Formula, Symmetry, Theory, Magnetisation μ0M in PBEsol [T]
BaCr2ReO6, P6322, PBEsol, 0.00
CrPoBr, P21/m, PBEsol, 0.00